Calculated properties

crystal & method & remark & binding energy (at its deepest site, against the free atom, positive if bound) [eV] & energy relative to the free atom (at the transition state for passing through) [eV] \\
\hline
one Ta adatom on freestanding perfect h-BN monolayer with the in-plane lattice expanded by 2% biaxially & RPBE on r2SCAN+rVV10 geometries & the same calculation in r2SCAN+rVV10 missed its lab check & 0.15 & 3.26 \\